DFT results

Formula, Space group, System, Functional, Remark, Result
Se1 Te3 Zr1, Ama2, -, SevenNet-l3i5 (machine-learned potential), -, heat of formation -0.65 eV atom⁻¹
Hg5 S4 Te2 Zn1, P3m1, -, GAM, -, lowest zone-centre optic mode frequency (negative when imaginary) 15.25 cm^-1
CdInPS, R3m, -, HSE06, -, calculated Eg 1.60 eV
tantalum selenide (Ta2Se3), P21/m, under biaxial strain of -3% in the (001) plane, OFR2, -, electronic density of states near the Fermi level (within about 0.2 eV) 0.414 states/eV per atom
intermetallic Y4Hf3, I4/mmm, -, PBEsol, -, K0 58 GPa
magnesium copper sulfide (MgCuS2), P3m1, -, PBEsol, -, density 3.211 g cm⁻³; ⟨dNN⟩ 2.301 Å; lattice parameter a 3.783 Å; cell length c 6.343 Å; average Cu-site bond length (4 nearest neighbors) 2.277 Å
lithium uranium oxide (Li4UO5), I4/m, under biaxial strain of +0.75% in the (001) plane, N12, -, average volume per atom 9.9 A^3/atom
Br1 Cl3 Cs2 Cu1, I4mm, -, r2SCAN, -, average volume per atom 31.4 A^3/atom
intermetallic AgAuGa8, C222, -, MACE-MPA-0 (machine-learned potential), doubtful: it relaxed to a cell whose proportions differ from the given one's by over 8%, lowest zone-centre optic mode frequency (negative when imaginary) 20.47 cm^-1
potassium nickel oxide (K3NiO2), P42/mnm, -, MGGAC, "doubtful: the average over energy may be far from the value at the Fermi level itself, and can even change the other way", electronic density of states near the Fermi level (within about 0.4 eV) 0.468 states/eV per atom
calcium lanthanum manganese arsenide (CaLaMn4As4), P4/mmm, -, SevenNet-0 (machine-learned potential), -, lowest zone-centre optic mode frequency (negative when imaginary) 45.71 cm^-1
titanium cobalt sulfide (Ti6CoS2), P-62m, -, SevenNet-l3i5 (machine-learned potential), without LO-TO splitting, highest phonon wavenumber at q = 0 (without LO–TO splitting) 321 cm^-1